Simulation summary

formula, symmetry, method, heat of formation [eV per atom]
tetragonal Au1 In1 Pd2, No. 123, MACE-MPA-0 (machine-learned potential), -0.43
hexagonal C2 Ge1 Hf3, No. 194, PET-MAD-S 1.6 (machine-learned potential), -1.02
trigonal Ge1 S4 Si1, No. 164, DFT-LDA, -0.55
Ni3Co4Pt3, P3m1, GGA-PBEsol, 0.04